DFT results

We ran HSE06 on a near-interface Si vacancy in Si4O5N2/Si(001) (1.0 Å into the Si from interface 1, at a site bonded to 1 O + 3 Si, Fermi level at the VBM of Si, against Si) (remark: one site in one model; not checked against measurements) and found that its formation energy of the +1 charge state is 2.70 eV and its formation energy of the 0 charge state is 3.10 eV.
When decomposition of Ir(CO)* to Ir* + CO* on Al/Ir-terminated IrAl(110) pre-dosed with 6.8 Al(CH3) per nm² (slab area 1.02 × 10⁻¹⁴ cm² per cell) is calculated with rev-vdW-DF2 (remark: this method puts whole depositions too far uphill; the layer rearranges into a higher form than its reference, and a lower one may exist), the Δ_rE for separately adsorbed species is 1.98 eV.